elementary step H₂O* → OH* + H* on β-Mo₂N(001) (Mo/N termination) by rev-vdW-DF2 (remark: this method missed its lab check) -> barrier height from the adsorbed reactant to the transition state 0.55 eV, transition-state energy relative to the gas-phase reactant -0.28 eV
CH₂CHCH₂(a) → CH₂CHCH(a) + H(a) on IrAl(110)-Al/Ir by rev-vdW-DF2 (remark: this method missed its lab check) -> barrier height from the adsorbed reactant to the transition state 0.90 eV